DFT results

GGA-PBEsol gives tetragonal Pd₅Mn₄ [I4/mmm] (remark: not the ground state) a density of states N(E) averaged over approximately EF ± 0.2 eV of 0.510 states/eV per atom, a degree of spin polarisation around EF of -35.69 % and a maximum site-projected spin moment of 3.876 μ_B.